Calculated properties

With hybrid DFT (HSE06), we obtain for monoclinic Mg2CdSe3 in Cc, No. 9 a lattice constant a of 7.358 Å, a b-axis length of 12.74 Å, a c-axis lattice parameter of 7.365 Å, a D_calc of 4.060 g/cm3, an average distance from each atom to its closest neighbor of 2.586 Å and an angle between the a and c axes of the conventional cell of 109.5 °.
With DFT (r2SCAN), we obtain for cubic MgScRhPt in F-43m, No. 216 a lattice constant a of 6.350 Å, a D_calc of 9.527 g/cm3, an average distance from each atom to its closest neighbor of 2.750 Å and a shortest nearest-neighbor distance of 2.750 Å.
Calculations on orthorhombic TiWRu6Al4 in Pmmm, No. 47 with DFT (r2SCAN) yield a lattice constant a of 3.044 Å, a b-axis length of 4.276 Å, a c-axis lattice parameter of 12.72 Å, a D_calc of 9.491 g/cm3, an average distance from each atom to its closest neighbor of 2.579 Å and an average distance from Ru to its 8 nearest neighbors of 2.617 Å.
Calculations on a (0001)-oriented film of CoPd (approximately 8 Å thick, {111} in cubic notation) with DFT-PBEsol yield a lattice constant a of 2.637 Å, an average distance from each atom to its closest neighbor of 2.498 Å and a thickness between the outermost atoms of 6.067 Å.
With DFT (r2SCAN), we obtain for Sb on the Se site (Sb_Se) (site 4 of 8) in trigonal Cd4HgZn3Se8 in P3m1, No. 156 (site fraction 1/24) a lattice constant a of 4.202 Å, a c-axis lattice parameter of 28.05 Å, a mean dopant–neighbour distance over the 4 closest atoms of 2.697 Å and a relative change in volume per atom of 0.803 %.
Calculations on In on the Ag site (In_Ag) (next to 8 Ag and 4 Au) in tetragonal Au2Ag3 in I4/mmm, No. 139 (site fraction 1/15) with DFT (r2SCAN) yield a lattice constant a of 2.923 Å, a c-axis lattice parameter of 20.49 Å, a mean dopant–neighbour distance over the 12 closest atoms of 2.933 Å and a relative change in volume per atom of 1.039 %.
With DFT (r2SCAN), we obtain for Cr on the Ti site (Cr_Ti) in rhombohedral BaTiO3 in R3m, No. 160 (with 25% chromium) a lattice constant a of 5.650 Å, a c-axis lattice parameter of 6.946 Å, a mean dopant–neighbour distance over the 6 closest atoms of 1.976 Å and a relative change in volume per atom of -1.567 %.
With hybrid DFT (HSE06), we obtain for P on the S site (P_S) in tetragonal K2Li2SSe in P4mm, No. 99 (site fraction 1/4) a lattice constant a of 4.448 Å, a c-axis lattice parameter of 7.090 Å, a mean dopant–neighbour distance over the 4 closest atoms of 2.623 Å and a relative change in volume per atom of 1.775 %.
With DFT (r2SCAN), we obtain for Li substituting for Bi in MgBi2O6 in P42/mnm (1 in 8) a lattice constant a of 4.856 Å, a c-axis lattice parameter of 9.677 Å, a mean dopant–neighbour distance over the 6 closest atoms of 2.071 Å and a relative change in volume per atom of -0.305 %.
With hybrid DFT (HSE06), we obtain for triclinic Cs3YF6 in P-1, No. 2 a lattice constant a of 6.881 Å, a b-axis length of 6.926 Å and a c-axis lattice parameter of 7.098 Å.
With DFT (r2SCAN), we obtain for Sc on the Al site (Sc_Al) (4-fold site) in monoclinic Mg2InAl3O8 in C2/m, No. 12 (site fraction 1/6) a lattice constant a of 10.21 Å, a b-axis length of 5.841 Å, a c-axis lattice parameter of 5.987 Å, a mean dopant–neighbour distance over the 4 closest atoms of 1.975 Å and a relative change in volume per atom of 3.333 %.
Calculations on K on the La site (K_La) (next to 4 Cu, 10 Ge and 1 Pt) in monoclinic La2PtCuGe4 in C2, No. 5 (site fraction 1/8) with DFT (r2SCAN) yield a lattice constant a of 4.400 Å, a b-axis length of 17.35 Å, a c-axis lattice parameter of 4.355 Å, a mean dopant–neighbour distance over the 15 closest atoms of 3.357 Å and a relative change in volume per atom of 0.432 %.
Calculations on BaTa6O16 in Amm2 with hybrid DFT (HSE06) yield a lattice constant a of 3.872 Å, a b-axis length of 10.29 Å and a c-axis lattice parameter of 15.10 Å.
Calculations on Sb on the As site (Sb_As) (5-fold site) in tetragonal HfZrGe2As2 in P4mm, No. 99 (site fraction 1/8) with DFT (r2SCAN) yield a lattice constant a of 3.690 Å, a c-axis lattice parameter of 8.372 Å, a mean dopant–neighbour distance over the 5 closest atoms of 2.888 Å and a relative change in volume per atom of 1.625 %.
Calculations on In on the Au site (In_Au) in tetragonal Au4Cu4Ge in I4/mmm, No. 139 (site fraction 1/12) with DFT (r2SCAN) yield a lattice constant a of 8.657 Å, a c-axis lattice parameter of 3.629 Å, a mean dopant–neighbour distance over the 12 closest atoms of 2.875 Å and a relative change in volume per atom of 0.900 %.
Calculations on tetragonal Ti2NiB2 in P4/mbm, No. 127 with DFT (r2SCAN) yield a lattice constant a of 5.504 Å and a c-axis lattice parameter of 3.415 Å.
Calculations on Au on the Hg site (Au_Hg) in cinnabar-type HgO (site fraction 1/12) with r2SCAN+D3(BJ) yield a lattice constant a of 3.571 Å, a c-axis lattice parameter of 8.713 Å and a relative change in volume per atom of -1.675 %.
Calculations on Sr on the Ca site (Sr_Ca) (next to 6 Au and 2 Pd) in monoclinic Ca6PdAu5 in C2/m, No. 12 (site fraction 1/18) with DFT (r2SCAN) yield a lattice constant a of 5.088 Å, a b-axis length of 15.28 Å, a c-axis lattice parameter of 7.211 Å, a mean dopant–neighbour distance over the 8 closest atoms of 3.205 Å and a relative change in volume per atom of 0.981 %.
With DFT (r2SCAN), we obtain for Hg on the In site (Hg_In) in tetragonal Mg9AgIn2 in P4/mmm, No. 123 (site fraction 1/8) a lattice constant a of 4.386 Å, a c-axis lattice parameter of 13.29 Å, a mean dopant–neighbour distance over the 12 closest atoms of 3.112 Å and a relative change in volume per atom of -0.586 %.
With DFT-PBEsol, we obtain for a (100)-oriented film of Ca4GeS5 (film thickness ~9 Å, plane indexed on the ordered lattice) a lattice constant a of 5.613 Å, a b-axis length of 8.860 Å, an average distance from each atom to its closest neighbor of 2.614 Å and a thickness between the outermost atoms of 7.984 Å.
Experiment gives Ni3B (Pnma) a density of 8.19 g/cm³ (X-ray). Calculations on Ni3B in I-42m with DFT (r2SCAN) yield a lattice constant a of 8.335 Å, a c-axis lattice parameter of 4.171 Å, a D_calc of 8.567 g/cm3, an average distance from each atom to its closest neighbor of 2.075 Å and an average distance from Ni to its 2 nearest neighbors of 2.085 Å.
Calculations on Bi on the As site (Bi_As) in zinc-blende AlAs in F-43m, No. 216 (site fraction 1/27) with DFT (r2SCAN) yield a lattice constant a of 5.703 Å, a mean dopant–neighbour distance over the 4 closest atoms of 2.640 Å and a relative change in volume per atom of 1.286 %.
Calculations on vanadium on the Cd site (site 3 of 3) in tetragonal MgCd7Te8 in I-42m, No. 121 (site fraction 1/14) with DFT (r2SCAN) yield a lattice constant a of 6.558 Å, a c-axis lattice parameter of 25.94 Å, a mean dopant–neighbour distance over the 4 closest atoms of 2.762 Å and a relative change in volume per atom of -0.608 %.
With DFT-PBEsol, we obtain for Ni substituting for Cu (6-fold site) in Co3Cu3S8 in R-3m (1 in 6) a lattice constant a of 6.596 Å, a c-axis lattice parameter of 16.43 Å, a mean dopant–neighbour distance over the 6 closest atoms of 2.250 Å and a relative change in volume per atom of -0.873 %.